Within r²SCAN, VAl3 in I4/mmm, #139 (tI8 D0₂₂, shear loading on (001) toward [110], all other stresses relaxed) (remark: run without spin, though a magnetic state lies lower at the highest stress) is found to have a minimum phonon frequency over q-points commensurate with a small supercell at a shear strain of 14% (excluding acoustic modes at Γ, imaginary given as negative) of 3.08 THz and a minimum phonon frequency over q-points commensurate with a small supercell at a shear strain of 17.5% (excluding acoustic modes at Γ, imaginary given as negative) of 1.82 THz. Within r²SCAN, SrF2 in Fm-3m, #225 (fluorite phase, (111)[11-2] shear deformation with the remaining strain components free to relax) is found to have a minimum phonon frequency over q-points commensurate with a small supercell at a shear strain of 21% (excluding acoustic modes at Γ, imaginary given as negative) of 1.62 THz. Ru in P63/mmc, #194 (stretched along [2-1-13], otherwise unconstrained) was studied in r²SCAN, where its lowest normal-mode frequency of a small supercell at tensile strain ε = 5% (centre-of-mass translations omitted, negative for an unstable mode) equals 1.16 THz. Within r²SCAN, BeSe in F-43m, #216 (stretched along [100], otherwise unconstrained) is found to have a lowest normal-mode frequency of a small supercell at tensile strain ε = 27.5% (centre-of-mass translations omitted, negative for an unstable mode) of 1.35 THz.